EAM (force field) predicts that PtCoPd in I4mm, tetragonal has a frequency of the lowest Γ-point optical mode (negative values denote imaginary frequencies) of 108.5 cm^-1.
WC gives RbAuSe in Cmcm, orthorhombic (remark: doubtful: it relaxed to a cell whose proportions differ from the given one's by over 8%) a formation energy from the elements of -0.67 eV atom⁻¹.
vdW-DF-C09 predicts that InBN$_{2}$ in Amm2, orthorhombic has a reciprocal of the direction-averaged inverse hole effective mass of 1.264 m0.
DFT (PBEsol) predicts that Si3Sn in P3m1 (at 1.5 GPa) has an a-axis lattice constant of 3.987 angstrom, a c of 19.88 angstrom, a density of 3.695 g/cm^3, a mean nearest-neighbour distance of 2.401 angstrom and an average of the 4 shortest interatomic distances from the Sn site of 2.529 angstrom.
DFT (PBEsol) gives Y$_{3}$AlIn$_{2}$N$_{6}$ in P31m, trigonal an average electron effective mass of 0.16 m0.
optB88-vdW gives a sheet of SnGeBi$_{4}$Te$_{8}$ (remark: doubtful) an E$_{vac}$ − E$_{CBM}$ of 5.11 eV.
PBE0@PBE gives Na$_{3}$WN$_{3}$ in Cc, monoclinic ((010) biaxial strain, ε = +1.5%) a computed E$_{gap}$ of 3.47 eV.
revPBE+D3(BJ) gives anti-CdCl2-type Cs2O in R-3m (-2.25% biaxial strain in the (0001) plane, other dimensions held) an average electron effective mass of 0.36 m0.
DFT (PBE) gives a sheet of tungsten(IV) sulfide (strained -2% along both in-plane axes) (remark: without LO-TO splitting) a highest phonon wavenumber at q = 0 (without LO–TO splitting) of 435 cm^-1.
r2SCAN+SOC gives ordered In$_{0.4}$Ga$_{0.6}$Sb in C2, monoclinic a Debye temperature from elastic constants of 237.3 K.
PBE+D3(BJ) gives ordered AlAs$_{0.5}$Sb$_{0.5}$ in P-4m2, tetragonal (under uniaxial strain of -2% in the [110] direction) a cell volume per atom of 25.7 Å³ per atom.
DFT (PBEsol) predicts that Fe3Pt2Ni3 in Pmmm (-1% biaxial strain in the (010) plane) has a total magnetic moment per atom of 1.37 μ_B/atom.